First-principles data

CdSiP2 (I-42d, #122), (100)-plane biaxial strain: +2% | LDA | calculated electronic band gap: 1.37 eV [experimental value: unstrained CdSiP2 (I-42d): band gap = 2.2 eV]
Zn2Hg4S3Se3 (P3m1, #156) | revPBE0 | calculated electronic band gap: 1.13 eV